* AgFe4Hf [F-43m, no. 216]: r²SCAN imaginary part of the interband dielectric function at 3 eV 13, imaginary part of the interband dielectric function at 5 eV 8.7
* Y2Mg5 [Ibam]: r²SCAN imaginary part of the interband dielectric function at 0.5 eV 114, imaginary part of the interband dielectric function at 0.75 eV 48, imaginary part of the interband dielectric function at 1 eV 33, imaginary part of the interband dielectric function at 1.25 eV 25, imaginary part of the interband dielectric function at 1.5 eV 18, imaginary part of the interband dielectric function at 2 eV 11
* Ba3Li4Sb4 [Immm, no. 71]: r2SCAN+rVV10 imaginary part of the interband dielectric function at 0.5 eV 0.43, imaginary part of the interband dielectric function at 0.75 eV 0.27, imaginary part of the interband dielectric function at 1 eV 1.3, imaginary part of the interband dielectric function at 1.25 eV 2.6, imaginary part of the interband dielectric function at 1.5 eV 2.7, imaginary part of the interband dielectric function at 2 eV 2.9
* B4Ba2Ir2Rh3 [Fmmm, no. 69]: r²SCAN imaginary part of the interband dielectric function at 0.5 eV 23, imaginary part of the interband dielectric function at 0.75 eV 20, imaginary part of the interband dielectric function at 1 eV 22, imaginary part of the interband dielectric function at 1.25 eV 21, imaginary part of the interband dielectric function at 1.5 eV 19, imaginary part of the interband dielectric function at 2 eV 15
* Pd3S4 [Fd-3m, no. 227]: r²SCAN imaginary part of the interband dielectric function at 3 eV 12, imaginary part of the interband dielectric function at 5 eV 3.7
* Bi2In2Te5 [P-3m1, no. 164]: r2SCAN+rVV10 imaginary part of the interband dielectric function at 0.5 eV 44, imaginary part of the interband dielectric function at 0.75 eV 17, imaginary part of the interband dielectric function at 1 eV 27, imaginary part of the interband dielectric function at 1.25 eV 31, imaginary part of the interband dielectric function at 1.5 eV 39, imaginary part of the interband dielectric function at 2 eV 30
* D022 Ga3Hf: r²SCAN imaginary part of the interband dielectric function at 3 eV 33, imaginary part of the interband dielectric function at 5 eV 12
* ordered Ba0.5Sr0.5PtGa2 [Amm2, no. 38]: r²SCAN imaginary part of the interband dielectric function at 3 eV 8.7, imaginary part of the interband dielectric function at 5 eV 5.3